{"compound": "CdS", "space_group": "R3m", "system": "point defect Bi_{S} (site 3 of 3), sublattice concentration 1/12", "method": "r2SCAN+D3(BJ)-ATM", "substitution energy [eV]": 3.25}
{"compound": "CaRhBi2", "space_group": "P4/nmm", "system": "point defect Mg_{Bi} (8-fold site), sublattice concentration 1/16", "method": "DFT (r2SCAN)", "lattice parameter along the a axis [angstrom]": 4.539, "c lattice constant [angstrom]": 9.922, "mean dopant–neighbour distance over the 8 closest atoms [angstrom]": 3.318, "volumetric strain based on volume per atom [%]": -1.091}
{"compound": "hexagonal Ge2Bi2Te5", "space_group": "P-3m1", "system": "P substituting for Te (next to 3 Bi and 3 Ge), 1 in 20", "method": "DFT (LDA)", "remark": "doubtful: it includes the strain energy of another functional's geometry", "substitution energy [eV]": 0.78}
{"compound": "Ti2MoSb", "space_group": "P4/mmm", "system": "(1 1 0) facet, 4.8 Å thick film", "method": "PET-OMat-S (machine-learned potential)", "surface energy per unit area [J m⁻²]": 1.10}
{"compound": "YIrSi3", "space_group": "I4mm", "system": "point defect Ga_{Si} (5-fold site), sublattice concentration 1/15", "method": "DFT (LDA)", "remark": "doubtful: it includes the strain energy of another functional's geometry", "substitution energy [eV]": 0.35}
{"compound": "In7GaSb8", "space_group": "Pmm2", "method": "DFT (r2SCAN)", "lattice parameter along the a axis [angstrom]": 4.606, "b-axis lattice constant [angstrom]": 9.210, "c lattice constant [angstrom]": 12.99}
{"compound": "Ge5Si2C9", "space_group": "Pm", "method": "DFT-PBEsol", "bulk elastic modulus [GPa]": 123}
{"compound": "NiCu7", "space_group": "P2/m", "system": "point defect V_{Cu}[0] (site 4 of 5), 32-atom simulation cell, Ni-rich chemical potentials", "method": "DFT-PBEsol", "defect formation enthalpy ΔHf [eV]": 1.33}
{"compound": "MgZn3W4O16", "space_group": "P2", "system": "point defect S_{O} (site 8 of 8), sublattice concentration 1/32", "method": "DFT (r2SCAN)", "computed largest eigenvalue gap in the neighborhood of the Fermi level [eV]": 2.309, "computed HOMO-LUMO gap [eV]": 2.309}
{"compound": "NbGa", "space_group": "I41/amd", "system": "(101) surface, 10.7 Å film", "method": "DFT-PBEsol", "electron work function [eV]": 4.03}
{"compound": "PdAu2Sn2Sb2", "space_group": "C2/m", "system": "(0 1 0) facet, 10.6 Å thick film", "method": "hybrid DFT (HSE06)", "DOS within ~0.2 eV of EF [states/eV per atom]": 0.389}
{"compound": "MgYPd5P2", "space_group": "P4/mmm", "system": "point defect V_{Pd}[0] (14-fold site), supercell size: 36 atoms, reference: pure elements", "method": "hybrid DFT (HSE06)", "remark": "doubtful: it includes the strain energy of another functional's geometry", "defect formation enthalpy ΔHf [eV]": 2.06}
{"compound": "Zn2SSe", "space_group": "P1", "system": "point defect Al_{Zn} (site 3 of 8), sublattice concentration 1/16", "method": "AM05", "computed largest eigenvalue gap in the neighborhood of the Fermi level [eV]": 1.713, "computed HOMO-LUMO gap [eV]": 0.000}
{"compound": "Mo3WOs2Te8", "space_group": "P1", "method": "r2SCAN+rVV10", "remark": "doubtful: it includes the strain energy of another functional's geometry", "E_form [eV atom⁻¹]": -0.24}
{"compound": "TiRuAl5", "space_group": "P4/mmm", "system": "point defect Nb_{Ti}, sublattice concentration 1/4", "method": "MACE-MPA-0 (machine-learned potential)", "substitution energy [eV]": 0.23}
{"compound": "ScIrCoIn", "space_group": "F-43m", "system": "point defect In_{Sc}[0], supercell of 32 atoms", "method": "hybrid DFT (HSE06)", "DOS within ~0.4 eV of EF [states/eV per atom]": 0.277}
{"compound": "Zr5Ge4", "space_group": "P63/mcm", "system": "point defect Hf_{Zr} (7-fold site), sublattice concentration 1/20", "method": "vdW-DF3-opt2", "remark": "doubtful: it includes the strain energy of another functional's geometry", "substitution energy [eV]": 0.27}
{"compound": "Ti4VGe3", "space_group": "I4/mcm", "system": "(1 0 1) facet, 8.8 Å thick film", "method": "DFT (r2SCAN)", "DOS within ~0.2 eV of EF [states/eV per atom]": 0.955}
{"compound": "Ca2MgS3", "space_group": "P-3m1", "system": "point defect Sb_{Mg}, sublattice concentration 1/4", "method": "hybrid DFT (HSE06)", "computed largest eigenvalue gap in the neighborhood of the Fermi level [eV]": 2.104, "computed HOMO-LUMO gap [eV]": 0.000}
{"compound": "TiNbPt6", "space_group": "P4/mmm", "method": "PBEsol+DMFT", "long-time d-shell moment in the paramagnet (maximum over sites) [μ_B]": 0.286, "maximum instantaneous local moment of a d shell [μ_B]": 1.721, "QP mass enhancement": 1.163}
{"compound": "CaLaPt4Sn2", "space_group": "P-6m2", "system": "point defect Ca_{i}[0], supercell size: 32 atoms, reference: pure elements", "method": "DFT-PBEsol", "defect formation enthalpy ΔHf [eV]": 0.47}
{"compound": "BaIr", "space_group": "R-3m", "system": "(11-20) facet, 6.5 Å thick film", "method": "DFT-PBEsol", "spin polarization around the Fermi energy [%]": 9.75, "largest atomic spin magnetic moment [μ_B]": 0.151}
{"compound": "La4Ge3", "space_group": "I-43d", "system": "point defect Si_{Ge}, sublattice concentration 1/12", "method": "DFT (r2SCAN)", "lattice parameter along the a axis [angstrom]": 9.390, "mean dopant–neighbour distance over the 8 closest atoms [angstrom]": 3.251, "volumetric strain based on volume per atom [%]": -0.171}
{"compound": "Ba6Ni5O15", "space_group": "R32", "system": "neutral Ni vacancy (site 1 of 3), 26-atom cell", "method": "CAM-B3LYP", "total spin moment ms of the cell [μ_B]": 2}